At the PBE0-D3(BJ) level, gaseous Al(CH2CHCH2)Cl2 shows a μD of 2.62 D, a highest occupied molecular orbital (HOMO) level of -7.35 eV, a calculated energy gap between the HOMO and LUMO of 6.17 eV, a zero-point correction of 192.4 kJ mol⁻¹ and a S°(298 K) of 382 J/(mol K).
According to LAK on r²SCAN geometries, an In atom (neighbours O at 2.07, 2.07, 2.09, 2.21 and 2.41 Å; nearest metal Zn at 2.89 Å; 4.46 Å from the defect) at an O vacancy (charge +1; the missing O was bonded to 1 In and 3 Zn; nearest metals Zn at 1.6 Å, Zn at 1.9 Å, In at 2.5 Å, Zn at 3.2 Å and Zn at 3.5 Å) in amorphous phase of In-Ga-Zn-O with 2:1:2 cation stoichiometry (remark: not checked against measurements; a learned potential made the glass; the isotropic part lacks core polarization; this form is never the stable one in HSE06) has a Fermi contact term for ¹¹⁵In of 62.7 MHz, a principal hyperfine parameter Aii of ¹¹⁵In (smallest in magnitude) of 61.5 MHz, a principal value of A(¹¹⁵In) with the second-largest magnitude of 61.6 MHz and a principal ¹¹⁵In hyperfine coupling constant of greatest magnitude of 65.0 MHz.
At the ωB97M-V//r²SCAN+rVV10 level, the etch step (*O)3SiF + HCl(g) → (*O)2SiClF + *OH (HCl breaking the Si-O back bond) on a-SiO2 surface, OH coverage 4.1 nm⁻² (one Si at the site coordinated before the step to F at 1.59 Å and O at 1.60, 1.63 and 1.63 Å, 1.45 nm² simulation cell) (remark: not checked against measurements; one patch of a glass that a learned potential made; one site of one small amorphous model; the reference surface relaxed to a lower form; the surface is metastable, as it has a lower form) shows an adsorption energy E_ads prior to reaction, with negative values for exothermic adsorption of -0.37 eV, an energy of reaction, separated reactants to product of -0.51 eV and a best-site reaction energy, ΔEr, with the separated reactants as the zero of energy of -1.08 eV.
According to scalar-relativistic MP2, an isolated pair of neutral Mo and Xe atoms (lowest electronic state found, classical scattering by the repulsive part of the potential, by centre-of-mass energy) (remark: not checked against measurements; less sure, as one determinant describes the pair poorly) has a diffusion cross-section Q⁽¹⁾ at E = 100 eV of 5.75 Å², a diffusion cross-section Q⁽¹⁾ at E = 300 eV of 3.61 Å², a diffusion cross-section Q⁽¹⁾ at E = 1000 eV of 1.96 Å² and a diffusion cross-section Q⁽¹⁾ at E = 3000 eV of 1.05 Å².
At the DFT (LDA) level, Cr-doped m-ZrO2 (P21/c), 12.5 cat% Cr, with 3.12% compensating O vacancies (relaxed lattice parameters and positions (zero stress), one Zr28Cr4O62 SQS, no configurational averaging) (remark: not checked against measurements) shows a direction-averaged optical permittivity of 5.62.
According to PBE0-D3(BJ), the gas-phase reaction Fe(OAc)2 → Fe(OAc) + OAc has a d_reactant(Fe-O), leaving ligand of 2.051 Å, a total Wiberg-Mayer bond index to the leaving ligand of 0.55, a sum of Bader atomic charges over the leaving ligand in the reactant of -0.72 e and an electronic dissociation energy with fragments kept at their geometries in the reactant of 474 kJ mol⁻¹.
According to r²SCAN with semicore states, a Zn atom (bonded to 4 O at 1.92 to 2.07 Å) in amorphous In-Ga-Zn oxide (In:Ga:Zn = 1:3:2) (defect-free, quenched sample 7) (remark: such values missed their lab check; a learned potential made the glass) has a ⁶⁷Zn NMR quadrupolar coupling parameter C_Q of 23.2 MHz.
According to r²SCAN-D4/SMD//B3LYP-D4 with no outer waters, the aqueous equilibrium [Al(H2O)6]³⁺ + Br⁻ ⇌ [AlBr(H2O)5]²⁺ + H2O (remark: the same calculation in ωB97M-V/SMD missed its lab check; the method's mean absolute error on like measurements is 8.8 log units) has a log K for binding at 25 °C of 2.1.
At the transition-state theory on r²SCAN+rVV10 level, tricarbonyl(trimethylenemethane)ruthenium adsorbed on a full inhibitor layer of 3-hexyne (bound by hexyne + H* → C6H11*; 3.0 per nm²) on hydroxylated m-ZrO2(-111) with 4.5 bridging OH/nm² (A = 1.33 nm², P = 10 Pa) (remark: not checked against measurements; with estimated vibrations) shows a log10 of the equilibrium fractional coverage by the intact molecule at 250 °C, ignoring reactions of -10.0.
At the ωB97M-V//ωB97X-D3(BJ) level, the gas-phase dissociative electron attachment e⁻ + imidazole → C3H3N2 (SMILES C1=CN=C[N]1) + H⁻ (remark: not checked against measurements) shows a thermochemical threshold Eth(0 K) of 3.31 eV.
According to PBE0-D3(BJ)//ωB97X-D3(BJ), the dissociation of WO(OH) into W(OH) and O in the gas phase (remark: not checked against measurements; a ground state's spin is unsure) has a bond dissociation energy D_0 of 7.72 eV.
According to r²SCAN+rVV10, the etch step *ReCl4 + *Cl → ReCl5(g) (the Re is an adatom, and takes Cl from the terrace) on Re(0001) with a terrace Cl density of 1.0 per nm² (1.05 nm^2 surface supercell) (remark: not checked against measurements; a structure isn't fully relaxed; the open-shell product is less sure) has a ΔE_des of the volatile product from its most stable adsorbed configuration located of 5.73 eV.